r²SCAN+rVV10 run on AsHfPSc (P4/nmm) finished: shear modulus of elasticity = 78 GPa, Young's modulus E = 193 GPa
r²SCAN+rVV10 run on GeS (Pbcn) finished: density = 3.90 g cm⁻³, formation energy with respect to competing phases = 62 meV per atom, cohesive energy Ec = 3.81 eV/atom; vs expt.: GeS (Pnma): cohesive energy 715 kJ/mol, or 3.71 eV per atom (heats of formation); GeS (amorphous): density 3.31 g/cm³
r²SCAN+rVV10 run on BiGaSn2 (I-42d) finished: atomic volume = 33.3 A^3/atom
HSE06 hybrid DFT run on Sc5AsS6 (P-1) finished: theoretical energy gap = 1.17 eV
r2SCAN meta-GGA run on BaUSiO6 (P42/m), element: O finished: E_f(V_O) at the surface = 2.50 eV
DD-r²SCANH with spin-orbit coupling run on Lu2MoO6 (C2/c) finished: theoretical energy gap = 3.86 eV
r²SCAN+U run on Fe2W3O12 (R-3) finished: total magnetic moment per atom = 0.00 μB per atom
r²SCAN+rVV10 run on Ga4Ge2KPt (P4/mmm), (103) slab finished: E_surf = 0.75 J m⁻²